Computed values

1. Ti$_{5}$NbCo$_{4}$ (110) surface in P4/mmm, slab thickness = 6.3 Å: BEEF-vdW magnetic moment per atom 0.05 μB/atom
2. U$_{2}$Ni$_{2}$Sn (100) surface in P4/mbm, slab thickness = 10.0 Å: r²SCAN (remark: doubtful: the cell isn't fully relaxed) magnetic moment per atom 0.83 μB/atom
3. MnFe$_{2}$Ni$_{2}$ (0001) surface in R$\bar{3}$m, slab thickness = 12.0 Å: GGA-PBEsol magnetic moment per atom 1.71 μB/atom
4. Nb$_{2}$CoNi$_{3}$ (10$\bar{1}$0) surface in P6$_{3}$/mmc, slab thickness = 12.3 Å: r²SCAN magnetic moment per atom 0.63 μB/atom
5. CsCuCoS$_{2}$ (100) surface in I$\bar{4}$m2, slab thickness = 3.8 Å: GGA-PBEsol (remark: doubtful) magnetic moment per atom 0.20 μB/atom
6. Fe$_{2}$Pd$_{3}$Ni (100) surface in C2/m, slab thickness = 15.8 Å: BEEF-vdW magnetic moment per atom 1.31 μB/atom
7. RuTlF6 in R-3m, (11-20) surface, 15.5 Å film: HISS magnetic moment per atom 0.38 μB/atom
8. VO$_{2}$ (100) surface in P$\bar{1}$, slab thickness = 13.8 Å: GGA-PBEsol magnetic moment per atom 0.33 μB/atom